Task: estimate the r2SCAN result for an O atom (bonded to 1 In and 2 Zn; 3.46 Å from the defect) at an O vacancy (charge 0; the missing O was bonded to 1 In, 1 Ga and 2 Zn; nearest metals Ga at 1.7 Å, In at 1.8 Å, Zn at 2.5 Å, Zn at 2.6 Å and Ga at 3.4 Å) in melt-quenched amorphous InGaZnO4 (quench rate 270 K/ps) (remark: such values missed their lab check; a learned potential made the glass).
Answer: quadrupole coupling C_Q of ¹⁷O 4.81 MHz and field-gradient asymmetry η 0.47

Q: What does HSE06 on r2SCAN geometries give for an O atom (bonded to 1 In, 2 Ga and 1 Zn; 3.09 Å from the defect) at interstitial H (charge +1; as a hydroxyl; nearest metals Zn at 2.3 Å, Zn at 2.3 Å, In at 2.6 Å, Ga at 2.8 Å and In at 3.0 Å) in amorphous In-Ga-Zn oxide (In:Ga:Zn = 2:1:1) (remark: such values missed their lab check; a learned potential made the glass)?
A: The quadrupole coupling C_Q of ¹⁷O is -3.40 MHz.